pristine Ir(111), surface Ir atom (bonded to 9 Ir, and to Co of the adsorbate; level with the adsorbate-free surface's top heavy atom) beside reacted Co(CO)3(NO) (split into C2CoNO3 (on Ir) and CO (on Ir)), coverage = 0.98/nm2 / r²SCAN ΔSCF on r²SCAN+rVV10 geometries (remark: its lab check passed, but had no case like this; other products may be lower) / core-level Ir 4f7/2 binding energy (from the Fermi level, calibrated to one measured line) 60.35 eV / core-level Ir 4f7/2 binding-energy shift (relative to the substrate's own line) -0.46 eV / initial-state part of the Ir 4f7/2 shift (relative to the substrate's own line) -0.45 eV / final-state (screening) part of the Ir 4f7/2 shift (relative to the substrate's own line) -0.01 eV